* Rb3CeNd2Se6 in C2/m: r2SCAN+rVV10 opposite-spin valence band edge below the VBM 1.43 eV, energy of the other spin channel's band edge above the conduction band minimum 0.05 eV
* Ag1 Ga2 Si1 Sr1 in Imm2: r2SCAN elastic constant C44 38.0 GPa, elastic constant C55 49.1 GPa, elastic constant C66 34.9 GPa
* Ce3 Na3 S8 Sn1 in R-3m: r2SCAN+rVV10 ΔEf -1.7 eV atom⁻¹
* C5H8N2O3 in P21: r2SCAN+rVV10 ΔE(VB1–VB2) 0.01 eV